Simulation summary

At the RPBE ΔSCF on r2SCAN+rVV10 geometries level, a surface Cu atom (bonded to H and 9 Cu; 0.1 Å above the adsorbate-free surface's top heavy atom; one of 3 alike) beside the adsorbed product of the step Et* → CH2=CH2* + H* (earlier: Et is adsorbed alone) on clean Cu(111) surface (adsorbed at a surface density of 1.14 × 10¹⁴ per cm²) (remark: the product may have lower forms) shows an E_B(Cu 2p3/2) (E_F = 0, calibrated to one experimental line) of 932.72 eV and a Cu 2p3/2 binding energy shift relative to the substrate peak of -0.10 eV.